{"compound": "TiN(111), with a full layer of O in the places of the next N, and H on one O in three versus amorphous HfO2 with 6.7 OH per nm²", "system": "initial uptake of tetrakis(dimethylamido)hafnium with no inhibitor, precursor at 10 Pa", "method": "transition-state theory on rev-vdW-DF2//r2SCAN+rVV10 (no better than guessing on published processes)", "remark": "this method missed its lab check on sticking probabilities; first steps on ideal surfaces, not a film's selectivity; one patch of a glass that a learned potential made; this approach missed its lab check on selectivity; uptake on oxidised TiN may be too high", "log10 of the uptake rate on oxidised TiN over that on HfO2 (150 °C)": 0.0, "log10 of the uptake rate on oxidised TiN over that on HfO2 (250 °C)": 0.0, "log10 of the uptake rate on oxidised TiN over that on HfO2 (350 °C)": 0.2}